Calculated properties

BAl3P2As2 (space group P3m1) was studied in r2SCAN+D3(BJ) (remark: without LO-TO splitting), where its top optical phonon equals 683 cm-1.
Si7C4Ge3 (space group R3m) (at 1 GPa) was studied in GFN1-xTB (tight binding), where its density of states within about 0.4 eV of the Fermi level equals 0.261 states/eV per atom.
Within r2SCAN+rVV10, MgTi2O4 (space group Fd-3m) is found to have a net moment of 0.27 μB/atom.
S (space group Pbam) (-1% uniaxial strain along [001]) was studied in LDA (remark: doubtful), where its energy relative to the unstrained cell equals 1.398 meV/atom.
Within PBE, Nb1 O6 Sc2 Sr1 (space group No. 155) is found to have a density of states at the Fermi level of 0.581 states/eV per atom.
Within rev-vdW-DF2, Hf1 S4 Sn1 (space group No. 164) is found to have a hole mass (harmonic mean over directions) of 0.792 m_e.
Within WC+SOC, C1 Ge2 Si2 Sn1 (space group No. 156) (at 15 GPa) is found to have a calculated band gap of 0.00 eV.
Cd1 O12 Pb1 Sb4 (space group No. 162) was studied in SevenNet-l3i5 (machine-learned potential), where its elastic constant C44 equals 31.88 GPa.
Within PBE, B27 FeB (+2% biaxial strain in the (001) plane, other dimensions held) is found to have a net moment of 0.61 μB/atom. As measured, unstrained FeB (Pnma) has a saturation moment per atom of 0.56 μB (extrapolated to 0 K).
Within PBEsol, ordered W₀.₅Mo₀.₅ (space group No. 47) (-4.5% biaxial strain in the (100) plane) is found to have a density of states within about 0.2 eV of the Fermi level of 0.599 states/eV per atom, an energy relative to the unstrained cell of 121.8 meV/atom and a mean in-plane stress, positive in tension of -27.59 GPa.
Hf1 Ni2 Si2 (space group No. 139) (+2% biaxial strain in the (001) plane) was studied in rVV10+SOC, where its calculated band gap equals 0.00 eV.
Within r²SCAN, B1 O4 V1 (space group No. 82) (at 4 GPa) (remark: doubtful) is found to have a change in volume of -16.52 %.
Nb1 O8 Zr3 (space group No. 25) was studied in PBE (remark: doubtful), where its density of states within about 0.4 eV of the Fermi level equals 0.298 states/eV per atom.
Cd5 Hg3 S7 Se1 (space group No. 160) (+3% uniaxial strain along [0001]) was studied in PBE, where its lattice constant a equals 4.200 Å, its lattice constant c equals 85.54 Å, its density equals 5.593 g/cm³, its mean distance to the nearest neighbour equals 2.598 Å, its shortest distance from S to its first shell of neighbours equals 2.585 Å and its longest distance from S to its first shell of neighbours equals 2.620 Å.
ScCuOTe (space group Pmm2) was studied in PBE, where its bulk modulus equals 74 GPa.
InSbSTe2 (space group R3m) was studied in PET-MAD-S 1.6+D3(BJ) (machine-learned potential), where its energy of formation equals -0.36 eV/atom.